DFT results

At the r2SCAN50 level, cubic LiYRhAs (space group No. 216) (lattice fixed to that of LiYRhSb) shows a calculated band gap of 1.7 eV.

At the HSE06 level, orthorhombic ScGe (space group No. 63) ((001) plane strained biaxially by -0.8%) shows a calculated band gap of 0.0 eV.

At the mBEEF level, Cd3HgSe4 (space group R3m) shows a calculated band gap of 0.5 eV.

At the HSE06 level, orthorhombic TiRu3RhAl3 (space group No. 38) shows a calculated band gap of 0.0 eV.

At the HSE06 level, cubic Pd3Zn (space group No. 221) ((001) plane strained biaxially by -0.75%) shows a calculated band gap of 0.0 eV.

According to DD-RSH-CAM, monoclinic Ca2SnF8 (space group No. 12) (+0.75% shear, axes [010] and [001]) has a calculated band gap of 11.4 eV.

According to HSE06+D3(BJ), InSbS3 (space group C2/m) (+1% biaxial strain in the (100) plane) has a calculated band gap of 1.7 eV.

At the HSE06 level, orthorhombic VWIrAu (space group No. 47) shows a calculated band gap of 0.0 eV.